Within LAK on r2SCAN geometries, an O atom (bonded to 3 In and 1 Zn; 3.12 Å from the defect) at an O vacancy holding one H (charge +1; as H on metal; the missing O was bonded to 2 In and 2 Zn; nearest metals Zn at 1.9 Å, In at 2.1 Å, In at 2.3 Å, Zn at 2.9 Å and Zn at 3.5 Å) in amorphous In-Zn oxide (In:Zn = 1:2) (remark: such values missed their lab check; a learned potential made the glass) is found to have a quadrupole coupling C_Q of ¹⁷O of 1.90 MHz. The reaction O-H* + O-GaEt2* → (O)2GaEt* + C2H6 (later ligand exchange; following O-H* + GaEt3 → O-GaEt2* + C2H6; the grafted Ga is bonded to one O and one OH of the surface) on β-Ga<sub>2</sub>O<sub>3</sub>(010), hydroxylated, terminal OH 5.8 nm⁻², bridging OH 5.8 nm⁻² (slab model with a 1.37 nm² lateral cell) was studied in HSE06-D3(BJ)//r2SCAN+rVV10 (remark: r2SCAN+rVV10 missed its lab check on barriers), where its activation barrier equals 0.72 eV and its reverse barrier (from the adsorbed products) equals 1.30 eV.